With r²SCAN, we obtain for an O vacancy near the interface of monoclinic ZrO2(001) on amorphous SiO2 (3.5 Å into the monoclinic ZrO2 from interface 2, at a site bonded to 3 Zr) (remark: one site in one model; a nearby site is lower; a lower state of another sort isn't counted; the same calculation in HSE06 missed its lab check) a CTL (+1/0) relative to the m-ZrO2 VBM of 3.37 eV.